1. Cr1 O5 Ti2 (P-1): r2SCAN+U energy of formation -3.0 eV/atom
2. Ag1 Ga2 Mg1 Na1 S6 Zn1 (C2): hybrid DFT (HSE06) energy of formation -1.0 eV/atom
3. Hg2 Mo2 O7 (P-1): r2SCAN+rVV10 energy of formation -1.7 eV/atom
4. Nb3 O20 Ru7 (P2/c): DFT (r2SCAN) energy of formation -1.7 eV/atom